## P63/mmc AgAlO2(10-10) on F-43m GaAs(110)
r²SCAN+rVV10 results
work of separation per unit area: 0.621 J/m^2
smallest cross-interface atomic separation: 2.02 Å
interfacial dipole shift: -0.658 eV

## L12 ScRh3 (110) on rhombohedral NaYS2 (10-14), lattice match 2
r²SCAN+rVV10 results
remark: this method failed a lab check: work of separation
work of separation per unit area: 2.06 J/m^2

## Na2O (110) (antifluorite type)–Ag (001) interface
r²SCAN+rVV10 results
remark: this method failed a lab check: a work of adhesion's change between two substrates
interface separation energy: 0.950 J/m^2
W_ad (capped at 2γ_metal): 0.953 J/m^2
equilibrium wetting angle θ_eq: 105 degrees

## cubic YPt3 (100) on cubic BaZrO3 (100)
r²SCAN+rVV10 results
remark: this method failed a lab check: work of separation
work of separation per unit area: 2.28 J/m^2

## α-Al (111) on rhombohedral SrSn2As2 (0001)
r²SCAN+rVV10 results
work of separation per unit area: 0.655 J/m^2
smallest cross-interface atomic separation: 2.81 Å
work function difference (Al minus SrSn2As2): 0.333 eV

## bcc Mo (110) on tetragonal BaHfN2 (001)
r²SCAN+rVV10 results
remark: this method failed a lab check: work of separation
work of separation per unit area: 0.827 J/m^2

## orthorhombic BaPdS2 (110) on GaSe (0001) (P6_3/mmc)
r²SCAN+rVV10 results
work of separation per unit area: 0.281 J/m^2
smallest cross-interface atomic separation: 3.42 Å
interfacial dipole shift: -0.292 eV

## hexagonal Ta2AlC (0001) on cubic SrZrO3 (110)
r²SCAN+rVV10 results
remark: this method failed a lab check: work of separation
work of separation per unit area: 2.24 J/m^2

## cubic La2Hf2O7 (110) on orthorhombic Ba2ZnSb2 (011)
r²SCAN+rVV10 results
work of separation per unit area: 0.433 J/m^2
smallest cross-interface atomic separation: 2.09 Å
interfacial dipole shift: -0.658 eV

## Ru(0001) on LaOBr(001) (matlockite structure)
r²SCAN+rVV10 results
remark: this method failed a lab check: a work of adhesion's change between two substrates
interface separation energy: 0.550 J/m^2
W_ad (capped at 2γ_metal): 0.551 J/m^2
equilibrium wetting angle θ_eq: 146 degrees

## Fd-3m MgAl2O4(111) on P63/mmc MoS2(0001)
r²SCAN+rVV10 results
work of separation per unit area: 0.913 J/m^2
smallest cross-interface atomic separation: 2.33 Å
interfacial dipole shift: -0.902 eV

## rhombohedral SrZrN2 (10-14) on cubic ZnSe (110)
r²SCAN+rVV10 results
work of separation per unit area: 0.797 J/m^2
smallest cross-interface atomic separation: 1.95 Å
interfacial dipole shift: -2.56 eV

## cubic CdTe (100) on rock-salt CdO (100)
r²SCAN+rVV10 results
work of separation per unit area: 0.715 J/m^2
smallest cross-interface atomic separation: 2.25 Å
interfacial dipole shift: 0.509 eV

## Fm-3m Ag(100) on I4/mmm Ba2SnO4(001)
r²SCAN+rVV10 results
remark: this method failed a lab check: work of separation
work of separation per unit area: 0.674 J/m^2

## rhombohedral Bi2Te2S (0001) on rhombohedral Al2O3 (0001)
r²SCAN+rVV10 results
work of separation per unit area: 0.409 J/m^2
smallest cross-interface atomic separation: 3.01 Å
interfacial dipole shift: -0.643 eV

## F-43m CuI(110) on P63/mmc MoTe2(0001)
r²SCAN+rVV10 results
work of separation per unit area: 0.193 J/m^2
smallest cross-interface atomic separation: 3.79 Å
interfacial dipole shift: -0.161 eV

## P4/mmm CoPt(100) on Cmcm NaAlF4(010)
r²SCAN+rVV10 results
remark: this method failed a lab check: work of separation
work of separation per unit area: 0.580 J/m^2

## P42/mnm MoO2(100) on Pmmn RuB2(110), fit 3
r²SCAN+rVV10 results
work of separation per unit area: 1.72 J/m^2
smallest cross-interface atomic separation: 1.40 Å
work function difference (MoO2 minus RuB2): 0.881 eV

## tetragonal Sr2TiO4 (001) on tetragonal Bi2OS2 (001)
r²SCAN+rVV10 results
work of separation per unit area: 0.901 J/m^2
smallest cross-interface atomic separation: 2.93 Å
interfacial dipole shift: -1.89 eV

## fcc Rh (110) on orthorhombic CaTiO3 (100)
r²SCAN+rVV10 results
remark: this method failed a lab check: work of separation
work of separation per unit area: 1.65 J/m^2

## CsCl-type PrCd (110) on trigonal BeF2 (10-11)
r²SCAN+rVV10 results
remark: this method failed a lab check: work of separation
work of separation per unit area: 0.784 J/m^2

## mullite-type Bi2Al4O9 (010) on monoclinic La2Si2O7 (011)
r²SCAN+rVV10 results
work of separation per unit area: 1.10 J/m^2
smallest cross-interface atomic separation: 2.39 Å
interfacial dipole shift: 1.32 eV

## tetragonal BiOCl (001) on cubic SrZrO3 (100)
r²SCAN+rVV10 results
work of separation per unit area: 0.376 J/m^2
smallest cross-interface atomic separation: 3.09 Å
interfacial dipole shift: -0.0341 eV

## fcc Rh (110) on cubic GaP (110)
r²SCAN+rVV10 results
remark: this method failed a lab check: work of separation
work of separation per unit area: 3.48 J/m^2

## R3m MoS2(0001) on R-3c Al2O3(0001)
r²SCAN+rVV10 results
work of separation per unit area: 0.471 J/m^2
smallest cross-interface atomic separation: 2.73 Å
interfacial dipole shift: -0.573 eV

## Pm-3m Ni3Ge(111) on R-3m Bi2Se3(0001)
r²SCAN+rVV10 results
remark: this method failed a lab check: work of separation
work of separation per unit area: 0.869 J/m^2

## trigonal NiTe2 (0001) on rhombohedral RbLaO2 (0001)
r²SCAN+rVV10 results
remark: this method failed a lab check: work of separation
work of separation per unit area: 0.365 J/m^2

## double-layer black P
r²SCAN+rVV10 results
separation energy per unit area: 0.380 J/m^2
shear-mode force constant per unit area: 16.3 GPa/nm
van der Waals gap (nucleus to nucleus): 3.24 Å

## Fd-3m LaPt2(110) on Fm-3m Cu(110), fit 4
r²SCAN+rVV10 results
work of separation per unit area: 2.85 J/m^2
smallest cross-interface atomic separation: 2.41 Å
work function difference (LaPt2 minus Cu): -1.42 eV

## trigonal Pr2O2Se (0001) on cubic RuSi (100)
r²SCAN+rVV10 results
work of separation per unit area: 1.43 J/m^2
smallest cross-interface atomic separation: 1.77 Å
interfacial dipole shift: -1.33 eV

## orthorhombic MoP2 (021) on cubic TaN (100), lattice match 2
r²SCAN+rVV10 results
work of separation per unit area: 2.57 J/m^2
smallest cross-interface atomic separation: 2.22 Å
work function difference (MoP2 minus TaN): 1.70 eV

## Ta2O5 (110) (B-type pentoxide type)–Zn (0001) interface
r²SCAN+rVV10 results
remark: this method failed a lab check: a work of adhesion's change between two substrates
interface separation energy: 0.770 J/m^2
W_ad (capped at 2γ_metal): 0.767 J/m^2
equilibrium wetting angle θ_eq: 70.8 degrees